Computed values

Compound, Space group, Case, Theory, Remark, Result
NiCu31Ge4, "Pm, #6", (001)-oriented surface, r2SCAN meta-GGA, "on the NiCuGe side of (001), next to Cu and Ni", "r2SCAN H2O(g) dissociative chemisorption barrier 0.06 eV; Ea(H2O* dissociation, r2SCAN) 0.66 eV; ETS(H2O dissociation, r²SCAN) 0.06 eV; dissociative chemisorption energy of H2O with fragments on neighbouring sites at the r²SCAN level -1.12 eV"
CuBe3, "R3m, #160", (0001)-oriented surface, r2SCAN meta-GGA, "on the first side of (0001), with the saddle 0.25 eV below the gas", r2SCAN H2O(g) dissociative chemisorption barrier 0.00 eV
In5Zr5Nb4N6, P3m1, (0001) surface, r2SCAN meta-GGA, "on the second side of (0001), next to In", "r2SCAN H2O(g) dissociative chemisorption barrier 0.66 eV; Ea(H2O* dissociation, r2SCAN) 0.95 eV; ETS(H2O dissociation, r²SCAN) 0.66 eV; dissociative chemisorption energy of H2O with fragments on neighbouring sites at the r²SCAN level -0.12 eV"
Ni7Ge3, C2/c, (001) surface, r2SCAN meta-GGA, "on (001), next to Ni", "r2SCAN H2O(g) dissociative chemisorption barrier 0.72 eV; Ea(H2O* dissociation, r2SCAN) 1.23 eV; ETS(H2O dissociation, r²SCAN) 0.72 eV"
NbO-type tungsten mononitride, -, (100)-oriented surface, r2SCAN meta-GGA, "on the WN2 side of (100), with the saddle 0.48 eV below the gas", r2SCAN H2O(g) dissociative chemisorption barrier 0.00 eV
YNi3Ge3, "P4/nmm, #129", (001)-oriented surface, r2SCAN meta-GGA, "on (001), O next to Ge, H to Ni", "r2SCAN H2O(g) dissociative chemisorption barrier 0.88 eV; Ea(H2O* dissociation, r2SCAN) 1.02 eV; ETS(H2O dissociation, r²SCAN) 0.88 eV; dissociative chemisorption energy of H2O with fragments on neighbouring sites at the r²SCAN level 0.00 eV"
Mn3N, "P4/nmm, #129", (001)-oriented surface, r2SCAN meta-GGA, "on (001), next to Mn", "r2SCAN H2O(g) dissociative chemisorption barrier 1.22 eV; Ea(H2O* dissociation, r2SCAN) 1.68 eV; ETS(H2O dissociation, r²SCAN) 1.22 eV; dissociative chemisorption energy of H2O with fragments on neighbouring sites at the r²SCAN level 0.84 eV"
Fe2Co6Al17Ge3, "Amm2, #38", (100)-oriented surface, r2SCAN meta-GGA, "on the second side of (100), with the saddle 0.56 eV below the gas", r2SCAN H2O(g) dissociative chemisorption barrier 0.00 eV
Nb3C2As, "P63/mmc, #194", (10-10)-oriented surface, r2SCAN meta-GGA, on (10−10), r2SCAN H2O(g) dissociative chemisorption barrier 0.00 eV
NbRh5Se, "P4/mmm, #123", (001)-oriented surface, r2SCAN meta-GGA, "on (001), next to Rh", "r2SCAN H2O(g) dissociative chemisorption barrier 0.21 eV; Ea(H2O* dissociation, r2SCAN) 0.56 eV; ETS(H2O dissociation, r²SCAN) 0.21 eV; dissociative chemisorption energy of H2O with fragments on neighbouring sites at the r²SCAN level -0.51 eV"
Ni13Pt11, P-3m1, (0001) surface, r2SCAN meta-GGA, "on the Ni3Pt side of (0001), with the saddle 0.21 eV below the gas", r2SCAN H2O(g) dissociative chemisorption barrier 0.00 eV
V4Pt2C3, "P-3m1, #164", (0001)-oriented surface, r2SCAN meta-GGA, "on (0001), next to Pt", "r2SCAN H2O(g) dissociative chemisorption barrier 1.23 eV; Ea(H2O* dissociation, r2SCAN) 1.53 eV; ETS(H2O dissociation, r²SCAN) 1.23 eV; dissociative chemisorption energy of H2O with fragments on neighbouring sites at the r²SCAN level 0.82 eV"
Co3Ni3Pt8, C2/m, (001) surface, r2SCAN meta-GGA, "on (001), next to Pt", "r2SCAN H2O(g) dissociative chemisorption barrier 1.10 eV; Ea(H2O* dissociation, r2SCAN) 1.36 eV; ETS(H2O dissociation, r²SCAN) 1.10 eV; dissociative chemisorption energy of H2O with fragments on neighbouring sites at the r²SCAN level 1.04 eV"
Mo3N5, Cmcm, (001) surface, r2SCAN meta-GGA, "on (001), with the saddle 0.14 eV below the gas", r2SCAN H2O(g) dissociative chemisorption barrier 0.00 eV
Hf8Cu5Pb2, "Cmmm, #65", (010)-oriented surface, r2SCAN meta-GGA, "on (010), next to Pb", "r2SCAN H2O(g) dissociative chemisorption barrier 1.91 eV; Ea(H2O* dissociation, r2SCAN) 1.97 eV; ETS(H2O dissociation, r²SCAN) 1.91 eV; dissociative chemisorption energy of H2O with fragments on neighbouring sites at the r²SCAN level 1.57 eV"
Pb3Bi24HfTe12Se12S4, "Cm, #8", (001)-oriented surface, r2SCAN meta-GGA, "on the S side of (001), O next to Hf, H to S", "r2SCAN H2O(g) dissociative chemisorption barrier 0.36 eV; Ea(H2O* dissociation, r2SCAN) 0.83 eV; ETS(H2O dissociation, r²SCAN) 0.36 eV; dissociative chemisorption energy of H2O with fragments on neighbouring sites at the r²SCAN level 0.05 eV"
Nb5Te, Cmmm, (010) surface, r2SCAN meta-GGA, "on the Nb side of (010), with the saddle 0.56 eV below the gas", r2SCAN H2O(g) dissociative chemisorption barrier 0.00 eV
VNi20Al2B6, "Fm-3m, #225", (111)-oriented surface, r2SCAN meta-GGA, "on (111), next to Ni", "r2SCAN H2O(g) dissociative chemisorption barrier 0.09 eV; Ea(H2O* dissociation, r2SCAN) 0.83 eV; ETS(H2O dissociation, r²SCAN) 0.09 eV; dissociative chemisorption energy of H2O with fragments on neighbouring sites at the r²SCAN level -0.48 eV"
Pt4Cu2ZnAl, "P4/mmm, #123", (112)-oriented surface, r2SCAN meta-GGA, "on (112), with the saddle 0.26 eV below the gas", r2SCAN H2O(g) dissociative chemisorption barrier 0.00 eV
TaNi4IrAuTe2, "C2/m, #12", (100)-oriented surface, r2SCAN meta-GGA, "on (100), next to Au", "r2SCAN H2O(g) dissociative chemisorption barrier 1.30 eV; Ea(H2O* dissociation, r2SCAN) 1.55 eV; ETS(H2O dissociation, r²SCAN) 1.30 eV; dissociative chemisorption energy of H2O with fragments on neighbouring sites at the r²SCAN level 0.94 eV"
Ru3Pt, "R-3m, #166", (0001)-oriented surface, r2SCAN meta-GGA, "on (0001), next to Pt", "r2SCAN H2O(g) dissociative chemisorption barrier 1.07 eV; Ea(H2O* dissociation, r2SCAN) 1.33 eV; ETS(H2O dissociation, r²SCAN) 1.07 eV; dissociative chemisorption energy of H2O with fragments on neighbouring sites at the r²SCAN level 0.87 eV"
WMo, "Cmme, #67", (001)-oriented surface, r2SCAN meta-GGA, "on (001), with the saddle 0.32 eV below the gas", r2SCAN H2O(g) dissociative chemisorption barrier 0.00 eV
Ni16Pt16Ge6Si24BAs, "P1, #1", (001)-oriented surface, r2SCAN meta-GGA, "on the Ge3B side of (001), with the saddle 0.26 eV below the gas", r2SCAN H2O(g) dissociative chemisorption barrier 0.00 eV
Ti4ZnN2, "Cmcm, #63", (130)-oriented surface, r2SCAN meta-GGA, "on (130), with the saddle 0.56 eV below the gas", r2SCAN H2O(g) dissociative chemisorption barrier 0.00 eV